Calculated properties

Crystal & Symmetry & Case & Theory & Remark & Result \\
\hline
amorphous In-Ga oxide (In:Ga = 1:1) & - & O atom (neighbours Ga at 1.82 Å (which has 5 O), In at 2.04 Å (6 O), In at 2.13 Å (6 O)), defect-free, quenched sample 2, rearranged to a lower form, 1 eV broadening, energy scale calibrated to ZnO's measured peak & r²SCAN with a full core hole & not checked against measurements; a learned potential made the glass & peak absorption cross section at the oxygen K edge (1st peak out of 3) 0.93 Mb; σ$_{peak}$ (O K-edge, 2nd of 3 peaks) 1.06 Mb; O K-edge XANES peak cross-section (peak 3 of 3) 0.40 Mb \\
transition structure for the gas-phase conversion of MoOF$_{4}$ and SiH(OSiH$_{3}$)$_{3}$ into MoH(O)F$_{3}$ and SiF(OSiH$_{3}$)$_{3}$ & - & singlet path; second reactant: a molecular model of a hydride; surface modeled: silica & ωB97X-V & - & breaking molybdenum–fluorine bond distance 2.10 Å; order of the breaking molybdenum-fluorine bond from Mayer analysis 0.35; breaking silicon–hydrogen bond distance 1.66 Å; order of the breaking silicon-hydrogen bond from Mayer analysis 0.40; interatomic distance R(Mo-H) of the incipient bond 1.85 Å; Mayer's bond order for the nascent molybdenum-hydrogen bond 0.50 \\
tetragonal perovskite PTO & - & Ti-site Nb & DFT-r2SCAN & - & net atomic charge of Nb from Bader analysis, defect charge state +1 2.81 e \\
TiTaN$_{2}$ & #141 & Ta-site W, ordered alloy & optB86b-vdW on r²SCAN geometries & not checked against measurements & W impurity formation energy, referenced to bulk W and bulk Ta 2.21 eV \\
M-phase (P21/c) ZrO$_{2}$ (001) film with 6 layers of metal ions and vacuum on both sides & - & each surface carrying 2 added NH$_{3}$ per 27 Å² & r²SCAN+rVV10 & not checked against measurements & interlayer relaxation between cation layers 1 and 2 relative to the bulk (numbered from the surface, averaged over both faces) 0.6 %; interlayer relaxation between cation layers 2 and 3 relative to the bulk (numbered from the surface, averaged over both faces) 0.0 %; interlayer relaxation between cation layers 3 and 4 relative to the bulk (numbered from the surface, averaged over both faces) 0.1 % \\
diamond (carbon) & - & Ti at an interstitial site, charge state q = 0 & PBEsol (partly with r²SCAN force constants) + T-matrix and Boltzmann transport & the same calculation in r2SCAN missed its lab check; from a small supercell, whose images affect the defect strongly & n$_{defect}$ for a 10% reduction in κ$_{L}$ at room temperature 1.1e+18 per cm³; n$_{defect}$ for a 50% reduction in κ$_{L}$ at room temperature 1.5e+19 per cm³ \\
the gas-phase reaction Al(N(CH3)2)(C2H5)2 → Al(C2H5)2 + N(CH3)2 & - & - & CCSD(T)//PBE0-D3(BJ) & not checked against measurements & reaction enthalpy at 298 K 399.8 kJ/mol \\
cyclo[C(CH3)N(CH3)SiN(CH3)] adsorbed on Ru(10-11) & - & - & rev-vdW-DF2 & - & adsorbate net charge from Bader charge analysis 0.00 e; ΔWF on adsorption, 0.93 nm² per adsorbate -1.24 eV; highest harmonic vibrational frequency of the adsorbate 3030 cm⁻¹ \\
OH-terminated amorphous HfO$_{2}$ (6.7 OH nm⁻²) & - & C atom (bonded to 3 H and C; one of 2 alike) of intact adsorbed AlMe2(OiPr), areal coverage of 0.84 per square nanometer & PBEsol ΔSCF on r²SCAN+rVV10 geometries & its lab check passed, but had no case like this; one small patch, and a learned potential made the glass & E$_{B}$(C 1s) (adsorbate-free surface E$_{vac}$ = 0, calibrated to one experimental line) 289.16 eV \\
dissociative attachment process e + ZrFCl → Cl + ZrF⁻ in the gas phase & - & - & r²SCAN-D4//ωB97X-D3(BJ) & not checked against measurements & thermodynamic energy threshold E$_{thr}$ at 0 K 4.50 eV \\
dissociation of adsorbed CoI into adsorbed Co and adsorbed I on Al/Co-terminated CoAl(110) & - & - & harmonic transition-state theory on RPBE//rev-vdW-DF2 & may include the slab's own magnetism; the program warned about an electronic state; no saddle, as the path falls straight to the products & log₁₀(k_−1/s⁻¹), reverse step, per site with θ = 1 for each reacting adsorbate, T = 300 °C 9.3 \\
gaseous Ga(C5Me5)Me2 & - & name: dimethyl(pentamethylcyclopentadienyl)gallium & ωB97M-V without VV10//ωB97X-D3(BJ) & not checked against measurements & average static electronic dipole polarizability 25.7 Å^3 \\
wurtzite-type AlN containing Hf at 6.25% of cation sites and charge-balancing cation vacancies at 2.08% of cation sites & - & (0001) film, -3% epitaxial strain, one Al$_{44}$Hf$_{3}$N$_{48}$ SQS supercell & DFT-PBEsol & the same calculation in HSE06 missed its lab check & calculated band-gap energy (counting any defect levels) 2.6 eV \\
hafnium & #194 & bismuth on a hafnium site at an I2-type (0001) stacking fault & DFT-r2SCAN & not checked against measurements & E$_{seg}$ at the site nearest the fault plane, negative for binding -0.635 eV \\
SiCl$_{3}$F* → SiCl$_{2}$F* + Cl* on the Si-terminated TaSi$_{2}$(10$\bar{1}$2) surface & - & - & optB88-vdW//rev-vdW-DF2 & not checked against measurements & reaction energy for separately adsorbed reactants and products -0.88 eV \\
the reaction Mo(N(CH3)2)4(NH)* → Mo(N(CH3)2)4* + NH* on Mo/N-terminated β-Mo2N(001) & - & - & harmonic transition-state theory on RPBE//rev-vdW-DF2 & - & log10 of the forward rate coefficient in s⁻¹ at 200 °C -0.3; log10 of the forward rate coefficient in s⁻¹ at 300 °C 2.0; log10 of the forward rate coefficient in s⁻¹ at 400 °C 3.7; log₁₀(k_−1/s⁻¹), reverse step, per site with θ = 1 for each reacting adsorbate, T = 300 °C 2.7 \\
amorphous In-Ga oxide (In:Ga = 2:1) & - & O atom (bonded to 4 In; 3.23 Å from the defect) at interstitial H (charge -1; as a hydroxyl; nearest metals In at 2.5 Å, Ga at 2.5 Å, In at 2.6 Å, In at 2.6 Å and In at 2.9 Å) & HSE06 on r²SCAN geometries & such values missed their lab check; a learned potential made the glass; it may ionize in a larger cell; metals trap two of the electrons, and in HSE06 such forms are almost never as stable as charge +1; includes a lasting rearrangement of the glass & ¹⁷O QCC (C_Q) 3.76 MHz \\
IrAl & #221 & V_Al–H complex, H neighboring 2 Ir, incl. Al vacancy formation, μ_H from H$_{2}$(g), μ_Al from pure Al & DFT-r2SCAN & not checked against measurements; the real crystal is probably full of vacancies, unlike this ideal one & solution energy E$_{sol}$ excluding zero-point energy 2.12 eV; E$_{sol}$ (with ZPE) 2.16 eV \\
wurtzite AlN with Ca on 2.08% of the cation sites and O on 2.08% of the anion sites & - & stress-free, one quasi-random Al47CaN47O cell & DFT (LDA) & the same calculation in HSE06 missed its lab check & calculated band-gap energy (counting any defect levels) 4.0 eV \\
pristine (001) facet of C54-type TiSi$_{2}$ & - & C atom (in C4F5; bonded to 2 F and 2 C; one of 2 alike) of reacted octafluorocyclobutane (split into F (on Ti), C4F5 (on Ti) and 2 × F (on Si and Ti)), areal coverage of 0.64 per square nanometer & r²SCAN ΔSCF on r²SCAN+rVV10 geometries & not checked against measurements; the thin slab distorts; the surface is metastable, as it has a lower form; other products may be lower & core-level C 1s binding-energy shift (relative to C bonded to 2 F and 2 C in gaseous C4F8, after adding the adsorbate-free surface's work function) -4.28 eV; initial-state part of the C 1s shift (relative to C bonded to 2 F and 2 C in gaseous C4F8, after adding the adsorbate-free surface's work function) -2.20 eV; final-state (screening) part of the C 1s shift (relative to C bonded to 2 F and 2 C in gaseous C4F8, after adding the adsorbate-free surface's work function) -2.08 eV \\
WSe$_{2}$ (2H polytype, P63/mmc) containing 6.7×10²⁰ Ta atoms per cm³ on 4.17% of its W lattice sites & - & neutral impurities arranged periodically in the bulk layered host, at the pure host's r2SCAN+rVV10 lattice constants & r²SCAN+rVV10 & not checked against measurements; rough, as the carriers share unlike valleys & mean lattice strain Δa/a on cell relaxation -0.011 %; strain along the c axis if the cell were allowed to relax -0.596 %; in-plane lattice strain (⊥ c) on relaxing the cell 0.281 %; linear lattice strain per unit dopant concentration -0.17 Å^3; calculated shift in band-gap energy when only the dopants' lattice strain is included -0.031 eV \\
monoclinic (P21/c) HfO2 with Ce on 6.25% of the cation sites & - & clamped to the polar phase's (001) plane at +3% biaxial strain, in its own lowest orientation, one quasi-random Hf30Ce2O64 cell & r²SCAN+rVV10 & not checked against measurements & smallest pseudocubic lattice constant 5.101 Å; pseudocubic lattice parameter b$_{pc}$, with a$_{pc}$ ≤ b$_{pc}$ ≤ c$_{pc}$ 5.197 Å; maximum pseudocubic lattice parameter 5.409 Å \\
Cu at the coincidence interface of Ru(0001) with two sheets of graphene & - & substituting on the most open Ru site, one solute atom per 0.82 nm², matched at 13:16 surface cells, rotated by 13.9°, graphene strained by -1% and -1% & r²SCAN+rVV10 & not checked against measurements; an idealized interface, with no sites tried inside the graphene & impurity segregation energy with respect to the substitutional position in bulk Ru (negative = attractive) -1.01 eV \\
hydroxylated α-Al2O3(0001), with 15.3 bridging OH per nm² & - & Cl atom (bonded to Mo; accepting an H bond from O) of intact adsorbed MoOCl4, coverage 0.73 per nm² & HSE06 ΔSCF on r²SCAN+rVV10 geometries & its lab check passed, but had no case like this; a bond of the surface opens; less sure, as electrons probably drifted into a level that the hole pulls down & E$_{B}$(Cl 2p3/2) (adsorbate-free surface E$_{vac}$ = 0, calibrated to one experimental line) 202.38 eV \\
amorphous In$_{2}$O$_{3}$ & - & O atom (bonded to 3 In at 2.06 to 2.17 Å), melt-quench model no. 4, without defects & HSE06 on r²SCAN geometries & such values missed their lab check; a learned potential made the glass & ¹⁷O QCC (C_Q) 3.94 MHz \\
reaction chain-C6* → CCCCC* + C* on Al/Ni-terminated NiAl(110) & - & chain-C6: a chain of bare carbon atoms & harmonic transition-state theory on rev-vdW-DF2 & this method missed its lab check on barriers & log10 of the forward rate coefficient in s⁻¹ at 200 °C -3.3; log10 of the forward rate coefficient in s⁻¹ at 300 °C -0.6; log10 of the forward rate coefficient in s⁻¹ at 400 °C 1.2; log₁₀(k_−1/s⁻¹), reverse step, per site with θ = 1 for each reacting adsorbate, T = 300 °C 0.2 \\
BHOC(CH$_{3}$)(CHC(CH$_{3}$)(O))(a) → BOC(CH$_{3}$)(CHC(CH$_{3}$)(O))(a) + H(a) on nickel(111) & - & - & rev-vdW-DF2 & not checked against measurements & reaction energy for separately adsorbed reactants and products -0.13 eV \\
O-vacancy center near the dielectric/semiconductor interface of HfO$_{2}$/SiO$_{2}$/s-Si$_{0.75}$Ge$_{0.25}$(001) (strained to Si) & - & 1.2 Å into the amorphous SiO2 from interface 1, the upper (001) face of Si0.75Ge0.25 against SiO2, total charge +1, reaction: among the atoms of Si-H-Si, a step that breaks Si-H and forms O-H & r²SCAN + harmonic transition-state theory & one path at one site in one model; a more direct path may be much lower; the products have a lower arrangement; only H's modes are counted; no tunnelling; not checked against measurements & H/D KIE for the reverse step at 125 °C 5.0; H/D KIE for the reverse step at 400 °C 2.7 \\
amorphous InGaZnO4 (cooled at 3 K/ps) & - & In atom (bonded to 4 O and 1 H; to 5 O without the defect; 2.05 Å from the defect) at an O vacancy holding one H (charge +1; as H on metal; the missing O was bonded to 2 In and 1 Zn; nearest metals Zn at 1.8 Å, In at 2.1 Å, In at 2.1 Å, Ga at 3.3 Å and Zn at 3.5 Å) & LAK on r²SCAN geometries & such values missed their lab check, which had only other elements; a learned potential made the glass & C_Q(¹¹⁵In) -168 MHz \\
the reaction CH3O* → HCHO* + H* on Pt(111) & - & - & rev-vdW-DF2 & not checked against measurements & reaction energy for separately adsorbed reactants and products -0.39 eV \\
BCl$_{3}$ on Cu(111) & - & - & RPBE//rev-vdW-DF2 & the same calculation in rev-vdW-DF2 missed its lab check & chemisorption or physisorption energy (negative if bound) 0.73 eV; formation energy E$_{f}$ with respect to gaseous HCl, BH$_{3}$ and H$_{2}$ -1.41 eV \\
AlCl3 adsorbed on GaN(0001), with H on three in four of the top Ga atoms & - & molecular adsorption, coverage 0.95 nm⁻² & r²SCAN+rVV10 & not checked against measurements; partly dissociated, with a bond stretched by over 18%; the slab has an unscreened polarization field; counts from the monomer, though the vapour can be largely dimers; a bond of the surface opens & E$_{slab}$+ads − E$_{slab}$ − E$_{ads}$,free -2.35 eV \\